{"compound": "near-interfacial nitrogen vacancy in the Si3N4/GaN(1-100) system", "system": "1.3 Å into the amorphous Si3N4 from interface 2, at a site bonded to 3 Si", "method": "HISS", "remark": "one site in one model; a metastable level in HSE06; the defect moves or rebonds away from this site; not converged with the cell's size; the same calculation in HSE06 missed its lab check", "defect transition level (+3/+2) above EV of GaN [eV]": 2.32, "defect transition level (+2/+1) above EV of GaN [eV]": 2.16}
{"compound": "V_Ga near the interface of Al2SiO5 with the (0001) face of GaN", "system": "1.5 Å into the GaN from interface 2, the N face, (000-1), of GaN against Al2SiO5, at a site bonded to 4 N", "method": "TASK", "remark": "one site in one model; the same calculation in HSE06 missed its lab check", "defect transition level (-1/-2) above EV of GaN [eV]": 1.53}
{"compound": "near-interfacial nitrogen vacancy in the SiO2/GaN(1-100) system", "system": "1.7 Å into the GaN from interface 1, at a site bonded to 4 Ga", "method": "DFT-HSE06", "remark": "one site in one model; one charge is only metastable; the defect moves or rebonds away from this site; this method missed its lab check", "defect transition level (+1/0) above EV of GaN [eV]": 3.95, "E_CBM(GaN) − ε(+1/0) [eV]": -0.74, "Et − Ev (+1/0), a-SiO2 [eV]": 4.85, "CTL (+1/0) depth below the a-SiO2 CBM [eV]": 2.63}
{"compound": "Ca on Ga's site with added H near the interface of Al2O3 on GaN(0001)", "system": "3.3 Å into the GaN from interface 1, the Ga face, (0001), of GaN against Al2O3", "method": "TASK", "remark": "one site in one model; one charge is only metastable; involves a charge at which the stack's own anions bond to each other; the same calculation in HSE06 missed its lab check", "defect transition level (+2/+1) above EV of GaN [eV]": -0.32}
{"compound": "near-interfacial nitrogen vacancy in the HfO2/GaN(0001) system", "system": "0.9 Å into the GaN from interface 2, the N face, (000-1), of GaN against HfO2, at a site bonded to 3 Ga + 1 Hf", "method": "TASK", "remark": "one site in one model; a metastable level in HSE06; the defect moves or rebonds away from this site; includes a wider rearrangement of the stack; the same calculation in HSE06 missed its lab check", "defect transition level (+3/+2) above EV of GaN [eV]": 2.65, "defect transition level (+2/+1) above EV of GaN [eV]": 2.92}
{"compound": "Al vacancy near the pseudomorphic Al0.5Ga0.5N/GaN(0001) interface", "system": "4.1 Å into the Al0.5Ga0.5N from interface 1, the Ga face, (0001), of GaN against Al0.5Ga0.5N, at a site bonded to 4 N", "method": "HISS", "remark": "one site in one model; a metastable level in HSE06; a broken-symmetry spin state; the same calculation in HSE06 missed its lab check", "defect transition level (+1/0) above EV of GaN [eV]": 1.45}